Calculated properties

rev-vdW-DF2 gives SbP₃S₆ (Pmc2₁, orthorhombic) (remark: doubtful: the cell and its end members may not have kept one structure) a ΔE_mix vs. Pnma Sb₂S₃ and Pnma P₂S₃ of 29.46 meV atom⁻¹. TM gives Sb₇PS₁₂ (Pm, monoclinic) (remark: doubtful: it includes the strain energy of another functional's geometry) a ΔE_mix vs. Pnma Sb₂S₃ and Pnma P₂S₃ of 16.01 meV atom⁻¹.